DFT results

| crystal | space group | method | result |
|---|---|---|---|
| RbLaTe4 | P4/nbm | r2SCAN+rVV10 | electron effective mass in the ab plane 0.37 m_0; effective electron mass in the c direction 5.9 m_0 |
| M-type erbium orthotantalate | - | r2SCAN | electron effective mass m_e* at 9° from c 1.1 m_0; electron effective mass at 9° from the normal to the bc plane 1.9 m_0; conduction-band effective mass along b 2.3 m_0 |
| Rb3Pb2CoF9 | P-3m1 | r2SCAN+U | electron effective mass in the ab plane 17 m_0; effective electron mass in the c direction 14 m_0 |
| CsKCa2As2 | P4mm | r2SCAN+rVV10 | electron effective mass in the ab plane 0.25 m_0; effective electron mass in the c direction 0.36 m_0 |